{"formula": "CuPdLu₂", "sg": "Pmc2₁", "xc": "DFT (PBEsol)", "E_form [eV per atom]": -0.6}
{"formula": "HgCdTe₂", "sg": "P3₁21", "case": "neutral Te vacancy defect (v_Te), 36-atom cell, from the pure elements", "xc": "hybrid DFT (HSE06)", "remark": "doubtful: it includes the strain energy of another functional's geometry", "defect formation energy [eV]": 1.2}
{"formula": "Zr4NbZn5", "sg": "P4/mmm", "case": "neutral Zn vacancy (site 1 of 3), 40-atom cell", "xc": "r2SCAN+SOC", "density of states N(E) averaged over approximately EF ± 0.4 eV [states/eV per atom]": 0.645}
{"formula": "Sn₂AgPd", "case": "film with its surfaces parallel to the (112̄0) planes, about 10 Å thick", "xc": "DFT (LDA)", "work function φ [eV]": 4.7}
{"formula": "Si7C", "sg": "I-42m", "case": "(100) surface, 10.3 Å film", "xc": "TASK", "electron affinity (EA) [eV]": 4.4}
{"formula": "CdCN₂ (cadmium cyanamide)", "sg": "R3̄m", "case": "Ga on the Cd site (Ga_Cd), 25% Ga", "xc": "hybrid DFT (HSE06)", "theoretical maximum gap around the Fermi energy [eV]": 1.359, "theoretical HOMO-LUMO gap [eV]": 0.000}
{"formula": "FeRuAl6", "sg": "Pmn21", "xc": "hybrid DFT (HSE06)", "optical absorption threshold at 10 per micron [eV]": 1.497, "spectral reflectance at 589 nm [%]": 43.69, "refractive index at a wavelength of 589 nm": 4.555, "extinction coefficient κ (λ = 193 nm)": 2.636}
{"formula": "Hf₂SiGeO₈", "sg": "I4̄m2", "xc": "DFT (r2SCAN)", "mean atomic volume [Å3/atom]": 11}
{"formula": "rocksalt magnesium selenide", "case": "C on the Se site (C_Se), 1 in 27", "xc": "DFT (PBEsol)", "substitution energy [eV]": 6.5}
{"formula": "(100)-oriented Cu₄Mg₂Ca surface", "sg": "I4/mmm", "case": "16.4 Å film", "xc": "r2SCAN+rVV10", "theoretical E_gap [eV]": 0.0}
{"formula": "RuPdPtO6", "sg": "P312", "xc": "r2SCAN+rVV10", "density [g/cm³]": 8.089, "average nearest-neighbour interatomic distance [Å]": 2.004, "a [Å]": 5.346, "unit cell dimension c [Å]": 4.135, "avg. distance from Pd to its 6 NNs [Å]": 2.026, "avg. distance from Pt to its 6 NNs [Å]": 2.018}
{"formula": "Ni₂SiO₄ (nickel orthosilicate)", "sg": "Fd3̄m", "xc": "DFT (r2SCAN)", "magnetic moment per atom [μ_B/atom]": 0.6}